First-principles data

HSE06 gives a substitutional Tb impurity at the La site in KLaS2 (R-3m) (remark: 4f levels left out) a (+2/0) CTL above the VBM of 0.39 eV and a (+2/0) CTL below the CBM of 3.09 eV.
HSE06 gives H at an interstitial site in polar orthorhombic HfO2 (Pca21) a (+1/-1) CTL above the VBM of 4.06 eV and a (+1/-1) CTL below the CBM of 2.03 eV.
HSE06 gives Mg on Cu's site in CuZn3InS5 (P1) (site 1a at 0.5 0.87 0.4) (remark: further charges may be stable) a (+1/0) CTL above the VBM of 2.14 eV and a (+1/0) CTL below the CBM of 0.03 eV.
DD-RSH-CAM predicts that a substitutional Al impurity at the Zr site in ZrP2O7 (Pnnm) (remark: further charges may be stable; The perfect crystal gains by a distortion that a defect or a carrier set off in another calculation, so it is probably unstable at 0 K, and these numbers are for the undistorted form) has a (0/-1) CTL above the VBM of 2.87 eV and a (0/-1) CTL below the CBM of 6.15 eV.
r2SCAN gives the vacancy–Zn complex (V_Ga–Zn_Ga) in CuAu-I ordered In0.5Ga0.5As (an ordered alloy) (remark: Zn_Ga–v_Ga(-2) is lower with its parts further apart; the host may rearrange around Zn_Ga–v_Ga(-2); Zn_Ga–v_Ga can rearrange into a lower defect; at or just beyond a band edge in HSE06) a (-2/-3) CTL above the VBM of 0.39 eV.
HSE06 gives a W vacancy in wolframite-type MgWO4 a (+1/-1) CTL above the VBM of 1.88 eV, a (+1/-1) CTL below the CBM of 2.97 eV, a (-1/-2) CTL above the VBM of 2.97 eV, a (-1/-2) CTL below the CBM of 1.88 eV, a (-2/-3) CTL above the VBM of 3.55 eV and a (-2/-3) CTL below the CBM of 1.30 eV.
r²SCAN+rVV10 with HSE06 band edges predicts that H at an interstitial site in ordered Mg0.5Hg0.5Se (P-4m2) has a (+1/0) CTL above the VBM of 1.50 eV and a (+1/0) CTL below the CBM of 0.01 eV.
r²SCAN+rVV10 with HSE06 band edges gives Cu vacancy in La3CuSiSe7 (P63) (remark: further charges may be stable) a (0/-1) CTL above the VBM of 0.28 eV and a (0/-1) CTL below the CBM of 2.00 eV.
r²SCAN with HSE06 band edges predicts that an Y vacancy in Y4Si2O7S3 (I41/amd) (site 16h at 0 0.01 0.34) (remark: further charges may be stable) has a (+1/-2) CTL above the VBM of 0.73 eV, a (+1/-2) CTL below the CBM of 2.80 eV, a (-2/-3) CTL above the VBM of 1.14 eV and a (-2/-3) CTL below the CBM of 2.39 eV.
r²SCAN with HSE06 band edges gives Li on Sr's site in K2SrP4O12 (I-4) (remark: further charges may be stable) a (0/-1) CTL above the VBM of 2.15 eV and a (0/-1) CTL below the CBM of 5.50 eV.
DD-RSH-CAM gives a S vacancy in Al4C2SeS (I-4) (remark: further charges may be stable) a (+2/+1) CTL above the VBM of 1.67 eV, a (+2/+1) CTL below the CBM of 0.95 eV, a (+1/0) CTL above the VBM of 1.85 eV and a (+1/0) CTL below the CBM of 0.77 eV.
r²SCAN with HSE06 band edges gives Si on the Cu site in Cu2SiSe3 (Cc) (site 4a at 0.01 0.25 0.5) (remark: further charges may be stable) a (+3/+1) CTL above the VBM of 0.23 eV, a (+3/+1) CTL below the CBM of 1.16 eV, a (+1/-1) CTL above the VBM of 0.88 eV and a (+1/-1) CTL below the CBM of 0.52 eV.
r²SCAN with HSE06 band edges predicts that a substitutional N impurity at the Se site in wurtzite BeSe has a (0/-1) CTL above the VBM of 0.19 eV and a (0/-1) CTL below the CBM of 3.93 eV.
PBE0 gives the H–vacancy complex (H_i–V_In) in InGaZnO4 (P2/m) (an ordered alloy) (remark: v_In–H_i(+2) can rearrange into a lower defect; the host may rearrange around v_In–H_i(+2); the host may rearrange around v_In–H_i(+1)) a (+2/+1) CTL above the VBM of 0.54 eV.
HSE06 gives a substitutional Al impurity at the Zn site in ordered Cd0.25Zn0.75Se (Amm2) (site 4e at 0.5 0.25 0.25) a (+1/0) CTL above the VBM of 2.01 eV and a (+1/0) CTL below the CBM of 0.02 eV.
HSE06 gives a F interstitial in LaSeF (P63/mmc) a (+1/-1) CTL above the VBM of 0.88 eV and a (+1/-1) CTL below the CBM of 1.75 eV.
HSE06 gives a S vacancy in zinc blende ZnS a (+2/0) CTL above the VBM of 1.64 eV, a (+2/0) CTL below the CBM of 1.73 eV, a (0/-1) CTL above the VBM of 3.10 eV, a (0/-1) CTL below the CBM of 0.27 eV, a (-1/-2) CTL above the VBM of 3.21 eV and a (-1/-2) CTL below the CBM of 0.16 eV.
HSE06 gives La on Al's site next to Zn on Al's site in α-Al2O3 (R-3c) (remark: the host may rearrange around La_Al–Zn_Al(+2)) a (+2/+1) CTL above the VBM of 0.39 eV and a (+2/+1) CTL below the CBM of 7.72 eV.
HSE06 gives Ga on Si's site next to interstitial F in 4H-SiC (P63mc) a (0/-2) CTL above the VBM of 1.37 eV and a (0/-2) CTL below the CBM of 1.77 eV.
HSE06 predicts that the H–P complex (H_i–P_N) in GaN has a (+1/-1) CTL above the VBM of 2.67 eV and a (+1/-1) CTL below the CBM of 0.52 eV.
r²SCAN with HSE06 band edges gives Ge vacancy in Ag2SnGeS4 (Pmn21) a (+2/+1) CTL above the VBM of 0.56 eV, a (+2/+1) CTL below the CBM of 1.63 eV, a (+1/0) CTL above the VBM of 0.56 eV, a (+1/0) CTL below the CBM of 1.63 eV, a (0/-2) CTL above the VBM of 0.82 eV and a (0/-2) CTL below the CBM of 1.38 eV.
r²SCAN with HSE06 band edges gives a substitutional Sm impurity at the Zn site in ordered ZnSe0.25S0.75 (P-43m) (remark: 4f levels left out) a (+1/0) CTL above the VBM of 3.00 eV, a (+1/0) CTL below the CBM of 0.03 eV, a (0/-1) CTL above the VBM of 3.01 eV and a (0/-1) CTL below the CBM of 0.02 eV.
r2SCAN predicts that the Ca–Al complex (Ca_Y–Al_Y) in bixbyite Y2O3 (remark: the host may rearrange around Al_Y–Ca_Y(+1)) has a (+1/0) CTL above the VBM of 0.28 eV.
r²SCAN with HSE06 band edges gives a S interstitial in ordered CaSe0.2S0.8 (C2/m) a (+2/+1) CTL above the VBM of 0.09 eV, a (+2/+1) CTL below the CBM of 3.14 eV, a (+1/0) CTL above the VBM of 0.28 eV, a (+1/0) CTL below the CBM of 2.96 eV, a (0/-2) CTL above the VBM of 3.06 eV and a (0/-2) CTL below the CBM of 0.17 eV.